diamond cubic Si (Fd-3m, No. 227), substitutional S dopant (SSi), net charge 0 e
functional: DFT-r2SCAN
remark: such values missed their lab check; the neighbour's shift is probably too high; one k-point can split like atoms by about 0.3 eV; the frozen core may make Si's shifts 10 to 20% too large
initial-state Si 2p binding-energy shift from the perfect crystal (one atom 2.4 Å from the defect's centre): 0.79 eV
initial-state Si 2p binding-energy shift from the perfect crystal (mean over 3 atoms 2.5 Å from the defect's centre): 0.56 eV
initial-state Si 2p binding-energy shift from the perfect crystal (mean over 6 atoms 3.8 Å from the defect's centre): 0.12 eV
initial-state Si 2p binding-energy shift from the perfect crystal (mean over 5 atoms 3.9 Å from the defect's centre): 0.07 eV